Computed values

## CdCu2Zn4 in I4/mmm
WC results
N(E) within ~0.2 eV of E_F: 0.294 states/eV per atom

## ordered Sn0.625Si0.375 in Amm2
PBEsol results
minimum optical phonon frequency ω_min at the Γ point (imaginary modes negative): 30.25 1/cm

## RbNaZn2P2 in P-3m1
PBEsol results
remark: without LO-TO splitting
highest optical phonon frequency at Γ: 331 1/cm

## Ga3AlP2Sb2 in P3m1
SevenNet-0 (machine-learned potential) results
volume per atom: 24.9 A^3/atom

## ordered ZnS0.25Se0.75 in P3m1, biaxially strained by -1.5% in the (0001) plane, cell otherwise fixed
r2SCAN results
average nearest-neighbor distance: 2.383 Å
distance from sulfur to the closest atom in its first coordination shell: 2.321 Å
largest S–ligand distance in the first coordination shell: 2.359 Å

## MgZrAuZn in F-43m, in the unit cell of MgZrAuAg
PET-OMat-S (machine-learned potential) results
minimum optical phonon frequency ω_min at the Γ point (imaginary modes negative): 89.77 1/cm

## LaRu2GeAs in I4mm
r2SCAN results
N(E) within ~0.2 eV of E_F: 0.425 states/eV per atom
ħω_p (directional average): 3.912 eV
ω_p (basal plane): 3.077 eV
Drude plasma energy ħω_p along the c axis: 5.195 eV
⟨ρλ⟩ (orientational average): 16.95 10⁻¹⁶ Ω m²
basal-plane resistivity scaling figure of merit (ρ_0λ): 25.78 10⁻¹⁶ Ω m²

## TaOsRh2 in C2/m
PBEsol results
volume per atom: 14.4 A^3/atom

## Pb2CdSnSe4 in R3m, -1.6% axial strain in the [0001] direction
HSE06 results
calculated bandgap energy: 0.61 eV

## IrPtSi2 in Pmn21
r2SCAN results
λ_ep: 0.320
300 K electron mean free path: 10.14 nm

## BiSO in I4/mmm
PBEsol results
bulk modulus B: 80 GPa

## Zr2As in P4/nmm
LDA (VWN) results
calculated bandgap energy: 0.00 eV

## Ga7NAs6 in I-4m2
PET-OMAD-S (machine-learned potential) results
minimum optical phonon frequency ω_min at the Γ point (imaginary modes negative): 45.83 1/cm

## NiPt3Al8 in Pm-3m
PET-OMat-S (machine-learned potential) results
minimum optical phonon frequency ω_min at the Γ point (imaginary modes negative): 94.81 1/cm

## LiAgS in Cmme
WC results
remark: doubtful: it includes the strain energy of another functional's geometry
heat of formation: -0.70 eV atom⁻¹

## ordered CaAuAgSi0.5Ge1.5 in C2
PET-MAD-S 1.6 (machine-learned potential) results
volume per atom: 19.9 A^3/atom